First-principles data

AlCu$_{2}$AgSe$_{4}$ in I$\bar{4}$2m; DFT-HSE06; theoretical electronic band gap: 0.00 eV